rock salt cobalt(II) oxide [Fm3̄m, No. 225] was studied in HSE06, where its ω_max(Γ) with LO-TO splitting equals 574 cm-1 and its longitudinal optical phonon frequency at the Γ point equals 574 cm-1. Experiment gives CoO (Fm-3m) a zone-centre LO phonon of 552 cm⁻¹ (rock-salt, 298 K, IR reflectance).
Within PBEsol, vanadium aluminum carbide MAX phase [P6₃/mmc, No. 194] (remark: the same as without the splitting, since it is a metal in PBEsol) is found to have an ω_max(Γ) with LO-TO splitting of 723 cm-1.
Within revTPSS, V2GeC [P63/mmc] (remark: the same as without the splitting, since it is a metal in revTPSS) is found to have an ω_max(Γ) with LO-TO splitting of 697 cm-1.
Within PBE+D3, ilmenite nickel titanate [R3̄, No. 148] (remark: D3 may have made this false) is found to have an ω_max(Γ) with LO-TO splitting of 690 cm-1.